First-principles data

| Formula | Symmetry | Theory | Result |
|---|---|---|---|
| BaAg2AlTe4 | I-42m | r²SCAN+rVV10 | interband part of Im ε(ω) at a photon energy of 0.5 eV 12; interband part of Im ε(ω) at a photon energy of 0.75 eV 8.6; interband part of Im ε(ω) at a photon energy of 1 eV 4.4; interband part of Im ε(ω) at a photon energy of 1.25 eV 3.0; interband part of Im ε(ω) at a photon energy of 1.5 eV 2.9; interband part of Im ε(ω) at a photon energy of 2 eV 2.6 |
| MnFeB (manganese iron boride) | No. 63 | r2SCAN | interband part of Im ε(ω) at a photon energy of 3 eV 14; interband part of Im ε(ω) at a photon energy of 5 eV 7.9 |
| Mg4RuPtGe2 (magnesium ruthenium platinum germanide) | No. 187 | r2SCAN | interband part of Im ε(ω) at a photon energy of 3 eV 11; interband part of Im ε(ω) at a photon energy of 5 eV 9.1 |
| Ba2ScO4 (barium scandium oxide) | No. 139 | r2SCAN | interband part of Im ε(ω) at a photon energy of 3 eV 0.02; interband part of Im ε(ω) at a photon energy of 5 eV 0.16 |
| Sr2Rh5Sn4 | Fmmm | r2SCAN | interband part of Im ε(ω) at a photon energy of 0.5 eV 59; interband part of Im ε(ω) at a photon energy of 0.75 eV 52; interband part of Im ε(ω) at a photon energy of 1 eV 30; interband part of Im ε(ω) at a photon energy of 1.25 eV 18; interband part of Im ε(ω) at a photon energy of 1.5 eV 15; interband part of Im ε(ω) at a photon energy of 2 eV 12 |
| ZrPt2Cu2 | C2/m | r2SCAN | interband part of Im ε(ω) at a photon energy of 3 eV 15; interband part of Im ε(ω) at a photon energy of 5 eV 10 |
| intermetallic La4Rh3Pt | No. 25 | r2SCAN | interband part of Im ε(ω) at a photon energy of 3 eV 15; interband part of Im ε(ω) at a photon energy of 5 eV 8.8 |
| Sc3S2 (scandium sulfide) | No. 167 | r2SCAN | interband part of Im ε(ω) at a photon energy of 3 eV 7.7; interband part of Im ε(ω) at a photon energy of 5 eV 4.2 |